Simulation summary

rhombohedral ordered Ge$_{0.75}$Si$_{0.25}$ (space group R3m), (11$\bar{2}$0)-oriented surface, 6.0 Å film with H-terminated surfaces by DFT (PBE) -> nucleus-to-nucleus film thickness excluding hydrogen atoms 3.985 Å, d$_{min}$ (non-H atoms only) 2.408 Å